First-principles data

compound; case; method; remark; barrier to passage of the molecule through the surface layer, measured from the gas phase [eV]
H2 adsorbed on Mo(110) precovered with 8.9 Cl per nm²; 1.12 nm² cell; rev-vdW-DF2; a rough estimate, and no saddle; 0.50
H2 adsorbed on Ru(0001) precovered with 2.9 tmm per nm²; 1.02 nm² cell, tmm: trimethylenemethane; optB88-vdW//rev-vdW-DF2; a rough estimate, and no saddle; 0.14
SiH₄ adsorbed on a silicon-terminated C54 TiSi₂(111) surface already carrying 4.4 CH₃CH(CH₃)O per square nanometer; surface cell area 1.36 nm²; optB88-vdW//rev-vdW-DF2; "the search may have missed a lower arrangement of the layer; a rough estimate, and no saddle"; 0.32
Al(CH3CH(CH2)CH3)3 adsorbed on Al/Ni-terminated NiAl(110) precovered with 7.3 CO per nm²; 1.64 nm² cell; r²SCAN+rVV10//rev-vdW-DF2; a rough estimate, and no saddle; 0.21